DFT results

Pb3SnGe4Te8 (R3m) | derived from perturbation theory for the dielectric response (r2SCAN) | largest principal refractive index: 5.73 | average Born effective charge of Ge: 5.87 e
Bi2RuTe4 (R-3m) | derived from perturbation theory for the dielectric response (r2SCAN) | largest principal refractive index: 6.64 | average Born effective charge of Bi: 6.55 e
CaGeTe2 (R-3m) | derived from perturbation theory for the dielectric response (r2SCAN) | largest principal refractive index: 3.62 | average Born effective charge of Ge: 4.26 e